PdZr2N (P63/mmc) by DFT (r2SCAN) → phonon-limited basal-plane resistivity at room temperature 91.36 micro-ohm cm, e-ph resistivity at room temperature (I ∥ c) 103.0 micro-ohm cm, electron-phonon coupling constant λ 1.208, electronic MFP λ_e (T = 300 K) 1.514 nm
YHfNb2Ge2 (P4mm) by DFT (r2SCAN) → phonon-limited basal-plane resistivity at room temperature 37.20 micro-ohm cm, e-ph resistivity at room temperature (I ∥ c) 46.24 micro-ohm cm, electron-phonon coupling constant λ 0.411, electronic MFP λ_e (T = 300 K) 4.292 nm
SnPdAu (P4/nmm) by DFT (r2SCAN) → phonon-limited basal-plane resistivity at room temperature 14.54 micro-ohm cm, e-ph resistivity at room temperature (I ∥ c) 11.61 micro-ohm cm, electron-phonon coupling constant λ 0.482, electronic MFP λ_e (T = 300 K) 8.223 nm
LaScSe2 (R3m), on the lattice of YScSe2 by DFT-PBEsol → phonon-limited basal-plane resistivity at room temperature 20.95 micro-ohm cm, e-ph resistivity at room temperature (I ∥ c) 39.34 micro-ohm cm, electron-phonon coupling constant λ 0.151, electronic MFP λ_e (T = 300 K) 13.13 nm
TiNi2Al (P63/mmc) by DFT (r2SCAN) → phonon-limited basal-plane resistivity at room temperature 23.65 micro-ohm cm, e-ph resistivity at room temperature (I ∥ c) 32.54 micro-ohm cm, electron-phonon coupling constant λ 0.400, electronic MFP λ_e (T = 300 K) 4.607 nm
Zr4C2AsSe (P-6m2) by DFT (r2SCAN) → phonon-limited basal-plane resistivity at room temperature 26.08 micro-ohm cm, e-ph resistivity at room temperature (I ∥ c) 72.08 micro-ohm cm, electron-phonon coupling constant λ 0.387, electronic MFP λ_e (T = 300 K) 6.146 nm
Zn4YAg (P6/mmm) by DFT (r2SCAN) → phonon-limited basal-plane resistivity at room temperature 17.03 micro-ohm cm, e-ph resistivity at room temperature (I ∥ c) 28.01 micro-ohm cm, electron-phonon coupling constant λ 0.603, electronic MFP λ_e (T = 300 K) 6.071 nm
InZr4B2Se (P-6m2), on the lattice of Zr4InC2Se by DFT-PBEsol → phonon-limited basal-plane resistivity at room temperature 32.74 micro-ohm cm, e-ph resistivity at room temperature (I ∥ c) 148.8 micro-ohm cm, electron-phonon coupling constant λ 0.549, electronic MFP λ_e (T = 300 K) 4.075 nm
SnPd3Mg2 (P-3m1) by DFT (r2SCAN) → phonon-limited basal-plane resistivity at room temperature 8.643 micro-ohm cm, e-ph resistivity at room temperature (I ∥ c) 8.217 micro-ohm cm, electron-phonon coupling constant λ 0.337, electronic MFP λ_e (T = 300 K) 13.24 nm
Nb2W2MoC5 (P3m1) by DFT (r2SCAN) → phonon-limited basal-plane resistivity at room temperature 25.79 micro-ohm cm, e-ph resistivity at room temperature (I ∥ c) 151.7 micro-ohm cm, electron-phonon coupling constant λ 0.540, electronic MFP λ_e (T = 300 K) 4.704 nm
NbSiC2 (P63mc) by DFT (r2SCAN) → phonon-limited basal-plane resistivity at room temperature 58.66 micro-ohm cm, e-ph resistivity at room temperature (I ∥ c) 38.45 micro-ohm cm, electron-phonon coupling constant λ 0.822, electronic MFP λ_e (T = 300 K) 2.873 nm
InCuPt2 (I4/mmm) by DFT (r2SCAN) → phonon-limited basal-plane resistivity at room temperature 4.472 micro-ohm cm, e-ph resistivity at room temperature (I ∥ c) 2.666 micro-ohm cm, electron-phonon coupling constant λ 0.154, electronic MFP λ_e (T = 300 K) 30.49 nm
Al4Nb2Sc (I4/mmm), on the lattice of ScW2Al4 by DFT (r2SCAN) → phonon-limited basal-plane resistivity at room temperature 21.00 micro-ohm cm, e-ph resistivity at room temperature (I ∥ c) 15.89 micro-ohm cm, electron-phonon coupling constant λ 0.260, electronic MFP λ_e (T = 300 K) 10.50 nm
LaNiAl (P-62m) by DFT (r2SCAN) → phonon-limited basal-plane resistivity at room temperature 130.4 micro-ohm cm, e-ph resistivity at room temperature (I ∥ c) 70.71 micro-ohm cm, electron-phonon coupling constant λ 0.692, electronic MFP λ_e (T = 300 K) 2.243 nm
ZrHf3N4 (I4/mmm), on the lattice of ZrTi3N4 by DFT (r2SCAN) → phonon-limited basal-plane resistivity at room temperature 8.612 micro-ohm cm, e-ph resistivity at room temperature (I ∥ c) 9.372 micro-ohm cm, electron-phonon coupling constant λ 0.679, electronic MFP λ_e (T = 300 K) 7.498 nm
W2Nb5 (R-3m) by DFT-PBEsol → phonon-limited basal-plane resistivity at room temperature 12.14 micro-ohm cm, e-ph resistivity at room temperature (I ∥ c) 12.92 micro-ohm cm, electron-phonon coupling constant λ 0.631, electronic MFP λ_e (T = 300 K) 5.825 nm
AuZr2Y (P4mm), on the lattice of YZr2Ni by DFT (r2SCAN) (remark: doubtful) → phonon-limited basal-plane resistivity at room temperature 122.4 micro-ohm cm, e-ph resistivity at room temperature (I ∥ c) 162.5 micro-ohm cm, electron-phonon coupling constant λ 3.459, electronic MFP λ_e (T = 300 K) 1.743 nm
Co2Ga2Ge (P-3m1) by DFT (r2SCAN) → phonon-limited basal-plane resistivity at room temperature 11.53 micro-ohm cm, e-ph resistivity at room temperature (I ∥ c) 17.47 micro-ohm cm, electron-phonon coupling constant λ 0.236, electronic MFP λ_e (T = 300 K) 8.525 nm
TiTa5C3 (R3) by DFT (r2SCAN) → phonon-limited basal-plane resistivity at room temperature 26.36 micro-ohm cm, e-ph resistivity at room temperature (I ∥ c) 27.00 micro-ohm cm, electron-phonon coupling constant λ 0.282, electronic MFP λ_e (T = 300 K) 8.927 nm
Sn3PtBa (I4mm) by DFT (r2SCAN) → phonon-limited basal-plane resistivity at room temperature 19.58 micro-ohm cm, e-ph resistivity at room temperature (I ∥ c) 26.90 micro-ohm cm, electron-phonon coupling constant λ 0.333, electronic MFP λ_e (T = 300 K) 10.65 nm
Mg2TaCu (I4/mmm) by DFT (r2SCAN) → phonon-limited basal-plane resistivity at room temperature 35.04 micro-ohm cm, e-ph resistivity at room temperature (I ∥ c) 38.17 micro-ohm cm, electron-phonon coupling constant λ 0.417, electronic MFP λ_e (T = 300 K) 4.335 nm
Ti5MoSb2 (P-4m2) by DFT-PBEsol (remark: doubtful) → phonon-limited basal-plane resistivity at room temperature 109.7 micro-ohm cm, e-ph resistivity at room temperature (I ∥ c) 153.4 micro-ohm cm, electron-phonon coupling constant λ 1.213, electronic MFP λ_e (T = 300 K) 0.951 nm
Cu3Si (I4/mmm) by DFT-PBEsol → phonon-limited basal-plane resistivity at room temperature 5.308 micro-ohm cm, e-ph resistivity at room temperature (I ∥ c) 7.203 micro-ohm cm, electron-phonon coupling constant λ 0.235, electronic MFP λ_e (T = 300 K) 17.00 nm; vs experiment: Cu3Si (phase not stated): resistivity = 53 μΩ cm (film, 293 K)
TiNbMoSi (P4mm) by DFT (r2SCAN) → phonon-limited basal-plane resistivity at room temperature 32.06 micro-ohm cm, e-ph resistivity at room temperature (I ∥ c) 44.45 micro-ohm cm, electron-phonon coupling constant λ 0.600, electronic MFP λ_e (T = 300 K) 3.387 nm